First-principles data

| Crystal | Symmetry | Theory | Result |
|---|---|---|---|
| Rh6IrPt | P4/mmm, no. 123 | DFT (r2SCAN) | reflectance (450 nm) 77 %; reflectance (550 nm) 81 %; reflectance (633 nm) 82 %; reflectance (650 nm) 82 % |
| mercury telluride (HgTe) | Pnma, no. 62 | r²SCAN+rVV10 shifted to the HSE06 gap | theoretical onset above band gap 0.21 eV; onset of direct absorption at 10 per μm 1.66 eV; direct absorption at 589 nm 22 per μm; efficiency of an ideal solar cell 0.5 μm thick by direct absorption 21.5 % |